a-HfO2 with a surface OH coverage of 6.7 per nm², reaction O-H* + Hf(OtBu)4 → O-Hf(OtBu)3* + tBuOH (Hf(OtBu)4 = tetrakis(tert-butoxo)hafnium) at a full inhibitor layer of (dimethylamino)trimethylsilane (bound by SiMe3(NMe2) + H* → SiC3H9* + C2H7N; 2.5 per nm²), supercell area of 1.19 nm²
functional: ωB97M-V//r²SCAN+rVV10
remark: not checked against measurements; a surface atom is drawn up, over an unknown barrier; an unconfirmed saddle; one patch of a glass that a learned potential made; the top may be a constrained point on the way into the layer
transition-state energy referenced to the reactants at infinite separation: 0.34 eV